## SiI2 adsorbed on the Si-terminated Mo3Si(110) surface pre-covered by 5.9 O nm⁻², slab cell with a surface area of 1.35 nm²
rev-vdW-DF2 results
remark: the layer rearranges into a higher form than its reference, and a lower one may exist; an adsorbed state may be short-lived
shortest bond from adsorbate I to surface Mo: 2.93 Å
shortest bond from adsorbate Si to surface Si: 2.34 Å
shortest bond from adsorbate Si to surface Mo: 2.48 Å
longest I-Si bond length within the adsorbate: 2.69 Å

## amorphous InGaZnO_x (In/Ga/Zn molar ratio 3/2/1), Ga atom (neighbours O at 1.86, 1.88, 1.94 and 2.10 Å; H at 1.63 Å; nearest metal Zn at 3.12 Å; 1.63 Å from the defect) at an O vacancy holding one H (charge +1; as H on metal; the missing O was bonded to 1 In, 2 Ga and 1 Zn; nearest metals Ga at 1.8 Å, In at 2.0 Å, Ga at 2.6 Å, Zn at 3.1 Å and Ga at 3.2 Å)
HSE06 on r²SCAN geometries results
remark: such values missed their lab check; a learned potential made the glass
quadrupole coupling C_Q of ⁷¹Ga: -9.9 MHz
field-gradient asymmetry η: 0.41

## Zn substituting for Si at the (131) twin boundary in C54 TiSi2, one solute atom per 0.73 nm², with a the shortest axis and c the longest
RPBE results
remark: not checked against measurements
Rice-Wang change in the work of separation per solute atom (negative if embrittling) (solute at its most stable site on either fracture surface): -0.46 eV

## thermal ALD of RhSi on Si-terminated MnP-type RhSi(011) (axes b < a < c) from Rh(CH2CHCH2)(CO)2, then Si3H8, doses: 10 Pa for 2 s then 100 Pa for 10 s, with 5 s purges
a mean-field microkinetic model on RPBE//rev-vdW-DF2 (worse than guessing on published processes) results
remark: this model missed its lab check; growth from the precursor alone may be false; the model has no sink for the precursor's carbon, so any that stays limits growth; no growth of RhSi; that may be false, as this functional puts deposition too far uphill
net Rh growth per cycle (100 °C): 0.043 atoms/nm²
net Si growth per cycle (100 °C): 0.043 atoms/nm²

## 2-atom Al cluster on the β-Si3N4(10-10) surface with NH2 and NH groups at 4.5 and 4.5 per nm², respectively, without surface reaction
r²SCAN+rVV10 results
remark: this method missed its lab check; may include a change of the surface itself; an atom lies within the surface
energy of the heaped or upright form less the flat-lying form: 0.31 eV

## Si-I, (Ga_Si–Au_Si) defect complex, total magnetization (μB): 1 for q = -1, 0 for q = -2
HSE06 results
remark: from an extrapolated curve; such barriers missed their lab check, and real ones can be far lower
classical capture barrier from the configuration-coordinate curves (hole capture at charge -2): 1.78 eV

## vacancy-compensated Lu-doped Pca2₁ HfO2, Lu on 6.25% of cation sites and vacancies on 1.56% of O sites, (001) thin film, in-plane biaxial strain -2%, one Hf30Lu2O63 quasirandom supercell, homogeneous ferroelectric switching along the Pbcm path in which O²⁻ penetrates the cation planes
r²SCAN+rVV10 results
mean travel of the anions relative to the cations: 0.694 Å
effective charge of an anion over its travel: -1.98 e

## CH3CH(CH3)OH* → CH3CH(CH2)OH* + H* on Mo(110) precovered with 1.8 CH2CHCHCH2/nm², slab cell with a surface area of 1.12 nm²
harmonic transition-state theory on RPBE//rev-vdW-DF2 results
remark: the layer has a lower arrangement that the search missed; may be too fast, as any rise to the separated fragments isn't counted; the reactant is unbound in this method, so this means little
log10 of the forward rate constant in s⁻¹ (200 °C): 4.8
log10 of the forward rate constant in s⁻¹ (300 °C): 6.1
log10 of the forward rate constant in s⁻¹ (400 °C): 7.0

## carbon-bridged OSG (SiCOH) with bridging CH2:O = 1:3 (model Si32C16O48H32), reaction Si-O + CH3OH → Si-OCH3 + H-O of one molecule with one Si-O bond, single 1.63 Å bond picked for low TS energy, attacked Si 4-fold coordinated by O, leaving O 2-fold coordinated by Si, bond angle at that O 134°
r²SCAN+rVV10 results
remark: the glass is a bond-switching model
calculated gap of the cell at Γ (before the molecule comes): 5.43 eV
calculated gap of the cell at Γ (with the molecule beside it, before it reacts): 4.89 eV
calculated gap of the cell at Γ (at the transition state): 5.31 eV
calculated gap of the cell at Γ (in the product): 5.35 eV

## Ge-Ge bond cleavage by F⁻ in the germanium cluster model GeH2(GeH3)-GeH3 in water, no extra explicit waters, [etchant] = 1 mol/L, direct path with no adduct formed
r²SCAN-D4/SMD//B3LYP-D4 results
remark: this method missed its lab check; no saddle was found, so a constrained structure stands in for it; with so few waters the separated reactants lie too high, so the etchant seems too reactive
Gibbs energy of the transition state relative to the separated reactants (Ge-F forms and Ge-Ge breaks, 25 °C): 57.2 kJ/mol

## (Si, C)-codoped zb-Al0.75Sc0.25N (Si on 8.33% of cation sites, C on 8.33% of anion sites), stress-free, Al32Sc12Si4C4N44 SQS supercell, one configuration
r²SCAN+rVV10 results
effective coordination number of N: 3.8
mean bond length of N: 1.928 Å
effective coordination number of C: 3.8
mean bond length of C: 1.917 Å

## fluorinated bixbyite In2O3(111) slab with 3.4 bridge-site F atoms per nm² of surface, surface In atom (bonded to 5 O, and to O of the adsorbate; 1.6 Å below the adsorbate-free surface's top heavy atom) beside reacted acetylacetone (enol) (split into C5H7O2 (on In) and H (on O)), coverage 0.56 × 10¹⁴ cm⁻²
PBEsol ΔSCF on r²SCAN+rVV10 geometries results
remark: its lab check passed, but had no case like this; its calibration, in a metal, may not carry over; other products may be lower
core-level In 3d5/2 binding energy (from the vacuum level of the adsorbate-free surface, calibrated to one measured line): 449.89 eV

## reaction SiH3CH3* → CH3* + SiH3* on Si-terminated PtSi(011) (axes b < a < c) precovered with 5.1 F per nm², slab cell with a surface area of 1.58 nm²
harmonic transition-state theory on optB88-vdW//rev-vdW-DF2 results
remark: the same calculation in rev-vdW-DF2 missed its lab check on clean surfaces' barriers; it may split as it lands
log10 of the forward rate constant in s⁻¹ (200 °C): -10.3
log10 of the forward rate constant in s⁻¹ (300 °C): -6.4
log10 of the forward rate constant in s⁻¹ (400 °C): -3.7

## the reaction CH3CH(CH3)OH* → CH3CH(CH2)OH* + H* on Ir(111) precovered with 2.5 Me-amd per nm², 1.61 nm² cell, Me-amd: N,N'-dimethylacetamidinate
r²SCAN+rVV10//rev-vdW-DF2 results
remark: the same calculation in rev-vdW-DF2 missed its lab check on clean surfaces' barriers; any barrier to entering the layer is left out
energy of the transition state relative to the gas-phase reactant: 0.09 eV

## SiC [P63mc], Cr on Si's site at the Si core of the Frank partial of vacancy type, 4H polytype, Burgers vector 1/4[0001], line along ⟨11-20⟩, fault plane (0001), lowest core structure found, one defect per 12.3 Å of line
r²SCAN results
remark: this method missed its lab check in Si
binding energy to the dislocation (positive if they attract, Fermi level 0.57 eV above the valence band): 1.15 eV
binding energy to the dislocation (positive if they attract, Fermi level 1.74 eV above the valence band): 1.69 eV

## AbbA CbA stacking of PtSSe (S-Pt-Se, bottom to top) on GaS, anion positions in capital letters, lowest plane first, strained to remove the lattice mismatch
rev-vdW-DF2 results
remark: not checked against measurements; sensitive to the choice of valence shells
energy relative to AbbA BaC stacking: -14.22 meV per unit cell
interlayer spacing between the facing atomic planes: 2.845 Å

## amorphous In-Ga oxide (In:Ga = 1:2), In atom (bonded to 6 O; to 5 O without the defect; 3.70 Å from the defect) at an O vacancy holding one H (charge -1; as H on metal; the missing O was bonded to 3 Ga; nearest metals Ga at 1.6 Å, Ga at 2.1 Å, Ga at 2.9 Å, In at 3.1 Å and In at 3.4 Å)
r²SCAN results
remark: not checked against measurements; a learned potential made the glass; metals trap two of the electrons, and in HSE06 such forms are almost never as stable as charge +1; includes a lasting rearrangement of the glass; without the cell's charged background, about 0.2 eV higher per unit of positive charge; with the core hole its sign may differ
initial-state In 1s binding-energy shift (relative to its element's mean in the defect-free film): 0.09 eV
initial-state In 1s binding-energy shift (relative to the same atom without the defect): -0.31 eV

## SiO2/Al0.25Ga0.75N (polar faces), Ga atom (bonded to 3 N at 2.01 to 2.03 Å; 0.0 Å from the defect's centre; 0.5 Å into the Al0.25Ga0.75N from the interface at the metal face (0001) of Al0.25Ga0.75N) at a Ga dangling bond (backed by three N) (charge 0; spin moment 1 μB; 0.5 Å into the Al0.25Ga0.75N from the interface at the metal face (0001) of Al0.25Ga0.75N) in a stack
PBEsol ΔSCF on HSE06 geometries results
remark: atoms' shifts narrowly missed their lab check; one small model of the interface
initial-state part of the Ga 2p shift (relative to the same atom without the defect): 0.27 eV
final-state (screening) part of the Ga 2p shift (relative to the same atom without the defect): -0.18 eV

## wurtzite GaN [P63mc], In on Ga's site next to a vacancy of N, charge +2, spin 1/2, about Cs symmetry, nucleus: Ga with 3 N at 1.88 to 1.89 Å, 3.32 Å from the atom with the most spin, mean of 2 alike
HSE06 results
quadrupole coupling eQVzz/h of ⁶⁹Ga: 90.7 MHz
field-gradient asymmetry η: 0.03
net spin on the atom (in its Voronoi cell): 0.118 electrons
net p spin on the atom (in its PAW sphere): 0.026 electrons
net d spin on the atom (in its PAW sphere): 0.007 electrons

## ZnO (P63mc) with Ta on 6.25% of the Zn sites (2.6×10²¹ cm⁻³), periodic array of neutral dopants, at the undoped r2SCAN lattice, site symmetry 1, no spin-orbit coupling
LAK on r²SCAN geometries results
remark: not checked against measurements; the host is distorted throughout the cell; another form is close in energy, and other methods may prefer it; its carriers are neither clearly free nor bound
shift of the valence band edge on doping (aligned at the host's cores): -0.047 eV
spectral weight kept by the valence band edge: 52 %
share of the valence band edge on Ta: 0.1 %

## HfZrO4 [Pc], Mg on Hf's site next to W on Hf's site, polar orthorhombic phase, Hf and Zr in alternate (001) planes, charge -2, spin 1, about C1 symmetry, nucleus: O with 1 W at 2.09 Å, 2 Zr at 2.16 to 2.25 Å and 1 Hf at 2.24 Å, 2.09 Å from the atom with the most spin
HSE06 results
isotropic ¹⁷O hyperfine coupling a: 1.42 MHz
axial ¹⁷O hyperfine coupling b (A∥ = a + 2b): 1.94 MHz
net spin on the atom (in its Voronoi cell): 0.061 electrons
net p spin on the atom (in its PAW sphere): 0.013 electrons

## loss of H⁺ and 2 H2O from [Pb(C5H7O2)(H2O)3]⁺ in water to give [Pb(C5H7O2)(OH)], ligand, in any protonation state: acetylacetonate
ωB97M-V/SMD//B3LYP-D4 with 12 explicit outer waters plus a DLPNO-CCSD(T) correction found without them results
remark: the same calculation in ωB97M-V/SMD missed its lab check; the method's mean absolute error on like measurements is 1.9 log units
pKa at 25 °C: 8.2

## an extra Rh atom in amorphous SiO2 of ordinary density, built by bond switching, mean over cells' lowest sites
PBEsol on r²SCAN geometries results
remark: not checked against measurements; the glass is a bond-switching model
transition level above valence band (+2/+1): 1.13 eV
transition level above valence band (+1/0): 2.35 eV
transition level above valence band (0/-1): 3.86 eV

## amorphous InGaZnO4 of low density (5.24 g/cm³), Ga atom (bonded to 4 O; 3.56 Å from the defect) at an O vacancy with one H 2.4 Å away (charge -1; as H on metal; the missing O was bonded to 1 Ga and 2 Zn; the metals nearest to the vacant site are Zn at 1.5 Å, Ga at 1.6 Å, Zn at 1.6 Å, Zn at 3.5 Å and Ga at 3.6 Å)
r²SCAN results
remark: such values missed their lab check; a learned potential made the glass; metals trap two of the electrons, and in HSE06 such forms are almost never as stable as charge +1
quadrupole coupling C_Q of ⁷¹Ga: 19.8 MHz
field-gradient asymmetry η: 0.78

## clean GaP(001)-2×4 with mixed dimers, reaction PH2C(CH3)3(g) → PHC(CH3)3* + H* (dissociative adsorption; PHC(CH3)3 goes to the Ga atom and H to the P atom) at the two atoms of one dimer (bare Ga and bare P), 2.36 nm² cell
transition-state theory on RPBE//r²SCAN+rVV10 results
remark: r2SCAN+rVV10 missed its lab check on barriers
log10 of the rate constant of crossing the barrier in s⁻¹ (from the adsorbed state, 400 °C): 6.9
log10 of the rate constant of crossing the barrier in s⁻¹ (from the adsorbed state, 550 °C): 8.0
log10 of the rate constant of crossing the barrier in s⁻¹ (from the adsorbed state, 700 °C): 8.8

## borosilicate glass with an atomic ratio B:Si = 4:15 (modeled as Si30B8O72), one H2O molecule, at one cell's bottleneck, in a ring of 8 Si, 2 B and 10 O atoms, centred 2.24 Å from the nearest atom of the undisturbed glass, closest contact H to O 2.07 Å
rev-vdW-DF2 on r²SCAN+rVV10 geometries results
remark: not checked against measurements; the glass is a bond-switching model
barrier to permeation (highest point of the easiest path through the glass, relative to the free gas): -0.05 eV
barrier to diffusion (highest point of the easiest path through the glass, relative to the lowest site): 0.43 eV

## amorphous oxide of In and Zn in the atomic ratio 5:1, In atom (bonded to 5 O; to 4 O without the defect; 2.94 Å from the defect) at interstitial H (charge -1; as a hydroxyl; nearest metals In at 2.7 Å, In at 2.7 Å, In at 2.9 Å, In at 3.3 Å and In at 3.3 Å)
HSE06 on r²SCAN geometries results
remark: such values missed their lab check, which had only other elements; a learned potential made the glass; metals trap two of the electrons, and in HSE06 such forms are almost never as stable as charge +1; includes a lasting rearrangement of the glass
quadrupole coupling C_Q of ¹¹⁵In: -248 MHz

## orthorhombic MoN [Pnma], P at a vacancy trap on the N sublattice, P with 6 Mo and 6 N neighbors
r²SCAN results
vibrational energy ħω of P in the fixed host (lowest of three modes): 54 meV
vibrational energy ħω of P in the fixed host (middle of three modes): 59 meV
vibrational energy ħω of P in the fixed host (highest of three modes): 63 meV

## amorphous In-Ga-Zn oxide (In:Ga:Zn = 2:1:1), H on metal at an O vacancy holding one H (charge +1)
HSE06 on r²SCAN geometries results
remark: such values missed their lab check, which had only other elements; a learned potential made the glass; some sites include a lasting rearrangement of the glass
size of the quadrupole coupling C_Q of ²H (mean over the 4 sites where it's bonded to 1 In and 1 Ga): 0.067 MHz
size of the quadrupole coupling C_Q of ²H (mean over the 3 sites where it's bonded to 1 In and 1 Zn): 0.064 MHz

## SiHI2···NH3 product complex formed by gas-phase abstraction from SiH2I2 by NH2, total electron spin 1/2
ωB97X-D3(BJ) results
entropy at 298 K and 1 bar relative to the separated reactants: -117.4 J/(mol K)
Si-N distance (additional bond between the two reactants): 2.46 Å
Si-N Mayer bond order (additional bond between the two reactants): 0.25
total Hirshfeld charge on the first reactant's atoms: -0.07 e
net spin population on the first reactant's atoms: 0.91

## rutile SnO2, Sc_Sn, charge +1, spin 1, about C2v symmetry, nucleus: O with 2 Sn at 2.06 Å and 1 Sc at 2.08 Å, 2.9 Å from the atom with the most spin, mean of 2 alike
HSE06 results
isotropic ¹⁷O hyperfine coupling a: -3.94 MHz
axial ¹⁷O hyperfine coupling b (A∥ = a + 2b): -2.75 MHz
quadrupole coupling eQVzz/h of ¹⁷O: 4.90 MHz
field-gradient asymmetry η: 0.60
net spin on the atom (in its Voronoi cell): 0.043 electrons
net s spin on the atom (in its PAW sphere): 0.001 electrons

## electron-impact ion-pair formation from gas-phase Hf(GeH3)Cl3 giving Hf(GeH3)Cl2⁺ and Cl⁻
CCSD(T)//ωB97X-D3(BJ) results
remark: not checked against measurements
thermochemical threshold energy at 0 K: 9.27 eV